{"formula": "SnInAg6", "sg": "P4/mmm, #123", "case": "uniaxial strain ε = +1% along [001]", "xc": "PBEsol", "electronic density of states near the Fermi level (within about 0.2 eV) [states/eV per atom]": 0.307, "elastic strain energy [meV/atom]": 0.234, "axial stress under uniaxial loading (tensile positive) [GPa]": 0.358}
{"formula": "WTi3C4", "sg": "R-3m", "xc": "PBEsol", "electronic density of states near the Fermi level (within about 0.2 eV) [states/eV per atom]": 0.272}
{"formula": "AlZn", "sg": "R-3m, #166", "xc": "LAK", "electronic density of states near the Fermi level (within about 0.2 eV) [states/eV per atom]": 0.281, "mean carrier speed at the Fermi energy [10⁵ m/s]": 15.65}
{"formula": "Pb7Sn2Si", "sg": "R3m, #160", "xc": "PBEsol", "electronic density of states near the Fermi level (within about 0.2 eV) [states/eV per atom]": 0.282}